Within rSCAN, TaIrSi in Pnma is found to have a near-Fermi-level density of states (DOS, window half-width ≈ 0.4 eV) of 0.302 states/eV per atom.
Within HSE06, an Ir atom occupying an Au lattice site in A15 Ta3Au in Pm-3n (1 in 8) is found to have a near-Fermi-level density of states (DOS, window half-width ≈ 0.4 eV) of 0.839 states/eV per atom.
Within TM, Zr3S3Se2Te in P3m1 is found to have a near-Fermi-level density of states (DOS, window half-width ≈ 0.4 eV) of 0.253 states/eV per atom.
Within PBEsol, a Mn atom occupying a Cr lattice site (site 1 of 2) in Cr3C2 in Cmcm (1 in 18) is found to have a near-Fermi-level density of states (DOS, window half-width ≈ 0.4 eV) of 0.768 states/eV per atom.